Simulation summary

According to PBEsol ΔSCF on r2SCAN+rVV10 geometries, a Br atom (bonded to Si and Co of the surface) of reacted TiBr4 (split into Br3Ti (on Co and Si) and Br (on Co and Si)) on bare CoSi2(111), ending in a Si-Co-Si trilayer (coverage 0.91 per nm²) (remark: its lab check passed, but had no case like this; other products may be lower) has a Br 3d5/2 binding energy (referenced to the Fermi level, calibrated to one measured line) of 69.21 eV.
At the HSE06 ΔSCF on r2SCAN+rVV10 geometries level, a surface Br atom (bonded to In of the adsorbate; 3.0 Å above the adsorbate-free surface's top heavy atom) beside reacted InMe3 (split into C2H6BrIn (with Br from the slab, with no bond to the surface) and CH3 (on Si)) on Si(100)-(2×1):Br with Br–Si–Si–Br dimers (coverage 0.85 per nm²) (remark: its lab check passed, but had no case like this; other products may be lower) shows a BE(Br 3d5/2) relative to E<sub>vac</sub> of the surface prior to adsorption (single-line experimental calibration) of 73.37 eV.